amorphous SiO$_2$ with a surface OH density of 4.1 nm⁻², band of the Hf-N stretch of N bonded to two C and Hf (mixed with the rock of CH3 bonded to C; the higher in wavenumber of 2 such; one mode per cell) at the reacting site before the step O-H* + O-Hf(NEtMe)3* → (O)2Hf(NEtMe)2* + HNEtMe (earlier: Hf(NEtMe)4 binds at O-H and loses NEtMe as HNEtMe), 1.5 nm² cell; rev-vdW-DF2 (remark: such values missed their lab check in r2SCAN+rVV10; one small patch, and a learned potential made the glass); harmonic wavenumber 569 cm-1